Simulation summary

Task: estimate the PW6B95-D3(BJ)//ωB97X-D3(BJ) result for the pre-reactive complex for the oxidative addition reaction Ru(CO)3 + N2H4 → Ru(NH2)2(CO)3 in the gas phase (2S+1 = 1) (remark: not checked against measurements).
Answer: enthalpy at 298 K with respect to the infinitely separated reactants -140.5 kJ mol⁻¹

Q: What does r2SCAN-D4//ωB97X-D3(BJ) give for the reactant complex of the gas-phase reaction Hf(CH3O)3Cp + Si(NH2)4 → Hf(NHSi(NH2)3)(CH3O)3 + CpH (singlet; second reactant: a molecular model of an amino group; surface modeled: silicon nitride) (remark: not checked against measurements)?
A: The enthalpy at 298 K with respect to the infinitely separated reactants is -46.0 kJ mol⁻¹.

Q: What does ωB97M-V//ωB97X-D3(BJ) give for an intermediate of the gas-phase ligand exchange Cu(P(CH3)3)Cp + AlH3 → CuH(P(CH3)3) + AlH2Cp (singlet state, after bond formation but before bond cleavage) (remark: not checked against measurements)?
A: The enthalpy at 298 K with respect to the infinitely separated reactants is -102.4 kJ mol⁻¹.

Q: What does PW6B95-D3(BJ)//ωB97X-D3(BJ) give for the reactant complex of the gas-phase protolysis Rh(C2H4)2Cp + HCl → Rh(C2H4)2Cl + CpH (2S+1 = 1) (remark: not checked against measurements)?
A: The enthalpy at 298 K with respect to the infinitely separated reactants is -28.3 kJ mol⁻¹.

Task: estimate the r2SCAN-D4//ωB97X-D3(BJ) result for the product complex for the gas-phase abstraction reaction RuF5 + SiH3 → RuF4 + SiH3F (quintet) (remark: not checked against measurements).
Answer: enthalpy at 298 K with respect to the infinitely separated reactants -365.0 kJ mol⁻¹

Q: What does ωB97M-V//ωB97X-D3(BJ) give for the reactant complex of the gas-phase reaction WCl5 + Si(OH)(NH2)3 → W(OSi(NH2)3)Cl4 + HCl (doublet; second reactant: a molecular model of a silanol on nitride; surface modeled: silicon nitride) (remark: not checked against measurements; strong spin-orbit coupling is left out)?
A: The enthalpy at 298 K with respect to the infinitely separated reactants is -129.8 kJ mol⁻¹.

Q: What does r2SCAN-D4//ωB97X-D3(BJ) give for the association complex formed by CuI and Si2H6 in the gas phase before they exchange ligands to yield CuH and SiH3SiH2I (2S+1 = 1) (remark: not checked against measurements)?
A: The enthalpy at 298 K with respect to the infinitely separated reactants is -124.5 kJ mol⁻¹.

Task: estimate the r2SCAN-D4//ωB97X-D3(BJ) result for the pre-reaction complex for the gas-phase reaction MoO2Br2 + HOSiH2OSiH2OH → MoO(OSiH2OSiH2OH)(OH)Br2 (singlet; second reactant: a molecular model of a pair of neighbouring silanols; surface modeled: silica) (remark: not checked against measurements).
Answer: enthalpy at 298 K with respect to the infinitely separated reactants -41.6 kJ mol⁻¹